According to r²SCAN+rVV10, GeSc$_4$Se$_3$ (I4/mmm, tetragonal) has a density of 5.00 g/cm³, an energy above competing phases of -3 meV/atom, a cohesive energy of 5.32 eV/atom and a states at Fermi level of 0.40 per eV per atom. At the r2SCAN level, vanadium arsenide (Cmcm, orthorhombic) shows a density of 6.39 g/cm³, an energy above competing phases of -90 meV/atom, a cohesive energy of 4.42 eV/atom and a states at Fermi level of 0.29 per eV per atom. As measured, VAs (Pnma) has a density of 6.28 g/cm³. According to r2SCAN, rhombohedral Bi (R-3m) has a density of 9.43 g/cm³, an energy above competing phases of 0 meV/atom, a cohesive energy of 2.28 eV/atom and a states at Fermi level of 0.09 per eV per atom. In the lab, it shows a density of 9.8 g/cm³ (native bismuth) and a cohesive energy of 2.18 eV per atom (0 K). According to r²SCAN+rVV10, Bi3SeS3 (P21/m) has a density of 6.76 g/cm³, an energy above competing phases of 123 meV/atom, a cohesive energy of 3.10 eV/atom and a states at Fermi level of 0.27 per eV per atom. According to r2SCAN, Cd$_3$Li$_3$Sn (P6$_3$/m, hexagonal) has a density of 5.81 g/cm³, an energy above competing phases of 19 meV/atom, a cohesive energy of 1.89 eV/atom and a states at Fermi level of 0.23 per eV per atom. According to r2SCAN, NiZn$_5$ (P$\bar{6}$2m, hexagonal) has a density of 8.17 g/cm³, an energy above competing phases of 57 meV/atom, a cohesive energy of 2.10 eV/atom and a states at Fermi level of 0.31 per eV per atom. At the r2SCAN level, Zr5TiN6 (P63/mcm) shows a density of 6.98 g/cm³, an energy above competing phases of 32 meV/atom, a cohesive energy of 7.07 eV/atom and a states at Fermi level of 0.14 per eV per atom. According to r²SCAN+rVV10, stannite Cu$_2$GeHgTe$_4$ has a density of 6.71 g/cm³, an energy above competing phases of 1 meV/atom, a cohesive energy of 3.01 eV/atom and a states at Fermi level of 0.03 per eV per atom. Measurements on it find a density of 6.783 g/cm³ (stannite, 300 K, X-ray). At the r2SCAN level, CoGeHf$_4$ (P4/mcc, tetragonal) shows a density of 12.56 g/cm³, an energy above competing phases of 69 meV/atom, a cohesive energy of 6.10 eV/atom and a states at Fermi level of 1.13 per eV per atom. At the r2SCAN level, N$_4$Y$_5$Zr (C2/m, monoclinic) shows a density of 5.63 g/cm³, an energy above competing phases of 87 meV/atom, a cohesive energy of 6.04 eV/atom and a states at Fermi level of 0.32 per eV per atom. At the OFR2 level, N$_3$Ta$_2$ (P2$_1$/m, monoclinic) shows a density of 13.49 g/cm³ and a states at Fermi level of 0.26 per eV per atom. At the r2SCAN level, As$_3$Sc$_4$Se (Cmmm, orthorhombic) shows a density of 4.91 g/cm³, a cohesive energy of 5.10 eV/atom and a states at Fermi level of 0.238 per eV per atom. At the r2SCAN level, AuCs$_2$Pd$_2$ (R$\bar{3}$m, rhombohedral) shows a density of 5.33 g/cm³, an energy above competing phases of -7 meV/atom, a cohesive energy of 2.78 eV/atom and a states at Fermi level of 0.51 per eV per atom. According to r2SCAN, Pb$_2$Pd$_5$ (P4/mmm, tetragonal) has a density of 12.26 g/cm³, an energy above competing phases of 54 meV/atom, a cohesive energy of 3.99 eV/atom and a states at Fermi level of 0.24 per eV per atom. At the r²SCAN+U level, HfO$_6$V$_2$ (Pbcn, orthorhombic) shows a density of 6.81 g/cm³ and an energy above competing phases of 18 meV/atom. According to r2SCAN, AsLaO$_3$ (P2$_1$/m, monoclinic) has a density of 6.13 g/cm³, an energy above competing phases of -34 meV/atom and a cohesive energy of 5.73 eV/atom. At the r2SCAN level, N$_2$Ti$_4$Zn (R$\bar{3}$m, rhombohedral) shows a density of 5.34 g/cm³, an energy above competing phases of 36 meV/atom, a cohesive energy of 5.52 eV/atom and a states at Fermi level of 0.69 per eV per atom. At the r2SCAN level, Bi$_2$OsTi$_4$ (I4/mcm, tetragonal) shows a density of 9.28 g/cm³, an energy above competing phases of 54 meV/atom and a cohesive energy of 4.85 eV/atom. According to r²SCAN+rVV10, Nd3AlSe6 (Cmc21) has a density of 5.58 g/cm³ and an energy above competing phases of 18 meV/atom. At the r2SCAN level, Au$_2$Gd (I4/mmm, tetragonal) shows a density of 14.26 g/cm³, an energy above competing phases of -64 meV/atom, a cohesive energy of 4.45 eV/atom and a states at Fermi level of 0.41 per eV per atom. At the r²SCAN+rVV10 level, lead(II) fluoride (Fm$\bar{3}$m, cubic) shows a density of 7.94 g/cm³, an energy above competing phases of 13 meV/atom and a cohesive energy of 4.18 eV/atom. In experiments on it, the density is 7.79 g/cm³ (fluorite, single crystal, 300 K, X-ray density). In experiments on PbF2 (PbCl2 type, Pnma), the cohesive energy is 244.2 kcal/mol. According to r2SCAN, As$_{27}$Ga$_{26}$Nb (F$\bar{4}$3m, cubic) has a density of 5.27 g/cm³, an energy above competing phases of 44 meV/atom, a cohesive energy of 3.34 eV/atom and a states at Fermi level of 0.00 per eV per atom. According to r2SCAN, AuHfNi (I4mm, tetragonal) has a density of 14.88 g/cm³, an energy above competing phases of 16 meV/atom, a cohesive energy of 5.36 eV/atom and a states at Fermi level of 0.34 per eV per atom. At the r2SCAN level, Sc24Al40O95Te (P1) shows a density of 3.89 g/cm³, an energy above competing phases of 67 meV/atom and a cohesive energy of 6.63 eV/atom.